Hf at the bcc Mo Σ11 (332)[1-10] symmetric tilt boundary, substitutional at the most compressed Mo site, one solute per 0.93 nm² / DFT-r2SCAN (remark: this method missed its lab check) / energy of the segregated solute minus that of the solute on a substitutional site in bulk Mo: 0.24 eV
interfacial Si in the Mo(110)/two-layer graphene coincidence supercell, substitution at the most compressed Mo site, coverage one solute per 1.12 nm², 16:22 surface-cell coincidence, twist 6.2°, graphene strained -0.1%/-2.6% / r2SCAN+rVV10 (remark: not checked against measurements; an idealized interface, with no sites tried inside the graphene) / energy of the segregated solute minus that of the solute on a substitutional site in bulk Mo: -0.14 eV